DFT results

| compound | system | functional | remark | activation barrier from the adsorbed reactant [eV] |
|---|---|---|---|---|
| *H<sub>2</sub>O → *OH + *H on CH<sub>2</sub>CHCH<sub>2</sub>*-precovered Mo(321), 2.7 CH<sub>2</sub>CHCH<sub>2</sub>* nm⁻² | 1.11 nm² surface supercell | r2SCAN+rVV10//rev-vdW-DF2 | the same calculation in rev-vdW-DF2 missed its lab check on clean surfaces' barriers; the layer rearranges into a higher form than its reference, and a lower one may exist | 0.16 |
| the reaction Ru(CH2CHCHCH2)(CO)3* → Ru(CH2CHCHCH2)(CO)2* + CO* on Ru(0001) precovered with 10.1 O per nm² | 1.59 nm² cell | RPBE//rev-vdW-DF2 | a ligand is bound by another atom than usual; the barrier may be too high, as the path starts above the reactants' lowest state; the saddle has no imaginary mode on a rigid slab; the reactant is unbound in this method, so this means little | 0.18 |
| the reaction cyclo[CCH2CH2CHCCH2CHCH]* → cyclo[CCH2CHCHCCH2CHCH]* + H* on Rh(100) | - | RPBE//rev-vdW-DF2 | - | 0.55 |
| reaction Ir(cod)(Cp)* → Ir(cod)* + (Cp)* on Ir(211) | cod: 1,5-cyclooctadiene | optB88-vdW//rev-vdW-DF2 | the same calculation in rev-vdW-DF2 missed its lab check; an adsorbate's ring lies on the surface, and has nearly left its metal; the path may rise further; only an estimate, as no saddle converged | 1.34 |